formula, space group, system, functional, remark, CBM effective mass [mₑ]
Zr2Pt2GaBi, I-42d, -, HSEsol+SOC, -, 0.75
YAl3N4, Pm-3m, -, HSE06 hybrid DFT, -, 0.32
CsVCl6, C2/m, -, MS0, doubtful, 3.11
Hf3TiS5Se3, "Cm, monoclinic", "sheet, number of layers: 2", DFT-LDA, -, 0.48
Ga2Te3Se2, "C2/m, monoclinic", -, DFT-LDA, -, 0.30
SrAgSbSe3, "P21/m, monoclinic", -, HSE06 hybrid DFT, -, 0.24
GaAl3As3Sb, "P3m1, trigonal", -, r2SCAN meta-GGA, -, 0.12
magnesium cadmium zinc oxide Mg2CdZnO4, "I-42m, tetragonal", -, vdW-DF2, -, 0.26
MgZn4Se4Te, Cm, -, r2SCAN+D3(BJ), -, 0.14
B-V2O5, C2/c, -, DFT (PBEsol), doubtful, 1.21
Ca2CdAsBi, "Cmc21, orthorhombic", -, r2SCAN meta-GGA, -, 0.11
ZnAlGaSiAs4, I-4, -, HSE06 hybrid DFT, doubtful: two programs disagree under PBEsol, 0.33
sodium bismuth zirconium sulfide Na3Bi3ZrS8, "R-3m, rhombohedral", -, DFT (PBEsol), -, 0.41
CsK2CdF5, Immm, -, DFT (PBEsol), -, 0.53
Ag2Al2STe3, "C2, monoclinic", -, DFT (PBEsol), -, 0.13
BaAlInPo4, "I222, orthorhombic", -, DFT (PBEsol), -, 0.20